* isolated neutral Sr–Xe atom pair, lowest state found, V(r)/(Z_1Z_2e²/4πε_0r): scalar-relativistic r2SCAN (remark: not checked against measurements) V(r)/[Z₁Z₂e²/(4πε₀r)] at a separation of 1.4 Å 0.00336, V(r)/[Z₁Z₂e²/(4πε₀r)] at a separation of 1.5 Å 0.00265, V(r)/[Z₁Z₂e²/(4πε₀r)] at a separation of 1.6 Å 0.00208, V(r)/[Z₁Z₂e²/(4πε₀r)] at a separation of 1.8 Å 0.00125, V(r)/[Z₁Z₂e²/(4πε₀r)] at a separation of 2 Å 0.000751, V(r)/[Z₁Z₂e²/(4πε₀r)] at a separation of 2.2 Å 0.000447
* isolated neutral Se–Cs atom pair, lowest state found, V(r)/(Z_1Z_2e²/4πε_0r): scalar-relativistic r2SCAN (remark: not checked against measurements) V(r)/[Z₁Z₂e²/(4πε₀r)] at a separation of 0.3 Å 0.121, V(r)/[Z₁Z₂e²/(4πε₀r)] at a separation of 0.35 Å 0.0962, V(r)/[Z₁Z₂e²/(4πε₀r)] at a separation of 0.4 Å 0.0761, V(r)/[Z₁Z₂e²/(4πε₀r)] at a separation of 0.45 Å 0.0604, V(r)/[Z₁Z₂e²/(4πε₀r)] at a separation of 0.5 Å 0.0491, V(r)/[Z₁Z₂e²/(4πε₀r)] at a separation of 0.6 Å 0.0339
* isolated neutral Cr–Ta atom pair, lowest state found, V(r)/(Z_1Z_2e²/4πε_0r): scalar-relativistic r2SCAN (remark: not checked against measurements; lacks spin-orbit coupling, which matters here) V(r)/[Z₁Z₂e²/(4πε₀r)] at a separation of 1.6 Å 9.85e-05, V(r)/[Z₁Z₂e²/(4πε₀r)] at a separation of 1.8 Å -8.99e-05, V(r)/[Z₁Z₂e²/(4πε₀r)] at a separation of 2 Å -0.000140
* isolated neutral K–Y atom pair, lowest state found, V(r)/(Z_1Z_2e²/4πε_0r): scalar-relativistic r2SCAN (remark: not checked against measurements) V(r)/[Z₁Z₂e²/(4πε₀r)] at a separation of 0.6 Å 0.0442, V(r)/[Z₁Z₂e²/(4πε₀r)] at a separation of 0.7 Å 0.0324, V(r)/[Z₁Z₂e²/(4πε₀r)] at a separation of 0.8 Å 0.0240, V(r)/[Z₁Z₂e²/(4πε₀r)] at a separation of 0.9 Å 0.0176, V(r)/[Z₁Z₂e²/(4πε₀r)] at a separation of 1 Å 0.0130, V(r)/[Z₁Z₂e²/(4πε₀r)] at a separation of 1.1 Å 0.00976
* isolated neutral Mg–Y atom pair, lowest state found, V(r)/(Z_1Z_2e²/4πε_0r): scalar-relativistic r2SCAN (remark: not checked against measurements) V(r)/[Z₁Z₂e²/(4πε₀r)] at a separation of 1.1 Å 0.0112, V(r)/[Z₁Z₂e²/(4πε₀r)] at a separation of 1.2 Å 0.00851, V(r)/[Z₁Z₂e²/(4πε₀r)] at a separation of 1.3 Å 0.00640, V(r)/[Z₁Z₂e²/(4πε₀r)] at a separation of 1.4 Å 0.00482, V(r)/[Z₁Z₂e²/(4πε₀r)] at a separation of 1.5 Å 0.00366, V(r)/[Z₁Z₂e²/(4πε₀r)] at a separation of 1.6 Å 0.00282
* isolated neutral C–Cs atom pair, lowest state found, V(r)/(Z_1Z_2e²/4πε_0r): scalar-relativistic r2SCAN (remark: not checked against measurements) V(r)/[Z₁Z₂e²/(4πε₀r)] at a separation of 0.15 Å 0.338, V(r)/[Z₁Z₂e²/(4πε₀r)] at a separation of 0.2 Å 0.261, V(r)/[Z₁Z₂e²/(4πε₀r)] at a separation of 0.25 Å 0.202, V(r)/[Z₁Z₂e²/(4πε₀r)] at a separation of 0.3 Å 0.160, V(r)/[Z₁Z₂e²/(4πε₀r)] at a separation of 0.35 Å 0.130, V(r)/[Z₁Z₂e²/(4πε₀r)] at a separation of 0.4 Å 0.108
* isolated neutral Co–Te atom pair, lowest state found, V(r)/(Z_1Z_2e²/4πε_0r): scalar-relativistic r2SCAN (remark: not checked against measurements; r2SCAN's free Co atom has a configuration that isn't the lowest in CCSD(T)) V(r)/[Z₁Z₂e²/(4πε₀r)] at a separation of 1 Å 0.00785, V(r)/[Z₁Z₂e²/(4πε₀r)] at a separation of 1.1 Å 0.00536, V(r)/[Z₁Z₂e²/(4πε₀r)] at a separation of 1.2 Å 0.00369, V(r)/[Z₁Z₂e²/(4πε₀r)] at a separation of 1.3 Å 0.00252, V(r)/[Z₁Z₂e²/(4πε₀r)] at a separation of 1.4 Å 0.00170, V(r)/[Z₁Z₂e²/(4πε₀r)] at a separation of 1.5 Å 0.00107
* an isolated pair of neutral Y and Ba atoms, lowest electronic state found, the interaction energy over the bare nuclei's repulsion: scalar-relativistic r2SCAN (remark: not checked against measurements) V(r)/[Z₁Z₂e²/(4πε₀r)] at a separation of 0.8 Å 0.0160, V(r)/[Z₁Z₂e²/(4πε₀r)] at a separation of 0.9 Å 0.0116, V(r)/[Z₁Z₂e²/(4πε₀r)] at a separation of 1 Å 0.00870, V(r)/[Z₁Z₂e²/(4πε₀r)] at a separation of 1.1 Å 0.00657, V(r)/[Z₁Z₂e²/(4πε₀r)] at a separation of 1.2 Å 0.00497, V(r)/[Z₁Z₂e²/(4πε₀r)] at a separation of 1.3 Å 0.00375
* isolated neutral N–Sn atom pair, lowest state found, V(r)/(Z_1Z_2e²/4πε_0r): scalar-relativistic r2SCAN (remark: not checked against measurements) V(r)/[Z₁Z₂e²/(4πε₀r)] at a separation of 1.6 Å -0.000342, V(r)/[Z₁Z₂e²/(4πε₀r)] at a separation of 1.8 Å -0.000951
* isolated neutral S–Sn atom pair, lowest state found, V(r)/(Z_1Z_2e²/4πε_0r): scalar-relativistic r2SCAN (remark: not checked against measurements) V(r)/[Z₁Z₂e²/(4πε₀r)] at a separation of 2 Å -0.000766
* an isolated pair of neutral S and Tl atoms, lowest electronic state found, the interaction energy over the bare nuclei's repulsion: scalar-relativistic r2SCAN (remark: not checked against measurements) V(r)/[Z₁Z₂e²/(4πε₀r)] at a separation of 0.7 Å 0.0236, V(r)/[Z₁Z₂e²/(4πε₀r)] at a separation of 0.8 Å 0.0163, V(r)/[Z₁Z₂e²/(4πε₀r)] at a separation of 0.9 Å 0.0113
* isolated neutral Na–Re atom pair, lowest state found, V(r)/(Z_1Z_2e²/4πε_0r): scalar-relativistic r2SCAN (remark: not checked against measurements) V(r)/[Z₁Z₂e²/(4πε₀r)] at a separation of 0.6 Å 0.0331, V(r)/[Z₁Z₂e²/(4πε₀r)] at a separation of 0.7 Å 0.0222, V(r)/[Z₁Z₂e²/(4πε₀r)] at a separation of 0.8 Å 0.0156
* isolated neutral H–Br atom pair, lowest state found, V(r)/(Z_1Z_2e²/4πε_0r): scalar-relativistic r2SCAN (remark: not checked against measurements) V(r)/[Z₁Z₂e²/(4πε₀r)] at a separation of 0.6 Å 0.0567, V(r)/[Z₁Z₂e²/(4πε₀r)] at a separation of 0.7 Å 0.0364, V(r)/[Z₁Z₂e²/(4πε₀r)] at a separation of 0.8 Å 0.0211, V(r)/[Z₁Z₂e²/(4πε₀r)] at a separation of 0.9 Å 0.00988, V(r)/[Z₁Z₂e²/(4πε₀r)] at a separation of 1 Å 0.00187, V(r)/[Z₁Z₂e²/(4πε₀r)] at a separation of 1.1 Å -0.00370
* isolated neutral F–Fe atom pair, lowest state found, V(r)/(Z_1Z_2e²/4πε_0r): scalar-relativistic r2SCAN (remark: not checked against measurements) V(r)/[Z₁Z₂e²/(4πε₀r)] at a separation of 0.9 Å 0.0128, V(r)/[Z₁Z₂e²/(4πε₀r)] at a separation of 1 Å 0.00824, V(r)/[Z₁Z₂e²/(4πε₀r)] at a separation of 1.1 Å 0.00468, V(r)/[Z₁Z₂e²/(4πε₀r)] at a separation of 1.2 Å 0.00205, V(r)/[Z₁Z₂e²/(4πε₀r)] at a separation of 1.3 Å 0.000261, V(r)/[Z₁Z₂e²/(4πε₀r)] at a separation of 1.4 Å -0.000926
* isolated neutral Ni–Au atom pair, lowest state found, V(r)/(Z_1Z_2e²/4πε_0r): scalar-relativistic r2SCAN (remark: not checked against measurements) V(r)/[Z₁Z₂e²/(4πε₀r)] at a separation of 1.4 Å 0.00109, V(r)/[Z₁Z₂e²/(4πε₀r)] at a separation of 1.5 Å 0.000697, V(r)/[Z₁Z₂e²/(4πε₀r)] at a separation of 1.6 Å 0.000414, V(r)/[Z₁Z₂e²/(4πε₀r)] at a separation of 1.8 Å 7.13e-05, V(r)/[Z₁Z₂e²/(4πε₀r)] at a separation of 2 Å -9.1e-05, V(r)/[Z₁Z₂e²/(4πε₀r)] at a separation of 2.2 Å -0.000163
* isolated neutral Cr–Re atom pair, lowest state found, V(r)/(Z_1Z_2e²/4πε_0r): scalar-relativistic r2SCAN (remark: not checked against measurements) V(r)/[Z₁Z₂e²/(4πε₀r)] at a separation of 0.3 Å 0.115, V(r)/[Z₁Z₂e²/(4πε₀r)] at a separation of 0.35 Å 0.0895, V(r)/[Z₁Z₂e²/(4πε₀r)] at a separation of 0.4 Å 0.0695, V(r)/[Z₁Z₂e²/(4πε₀r)] at a separation of 0.45 Å 0.0545, V(r)/[Z₁Z₂e²/(4πε₀r)] at a separation of 0.5 Å 0.0433, V(r)/[Z₁Z₂e²/(4πε₀r)] at a separation of 0.6 Å 0.0282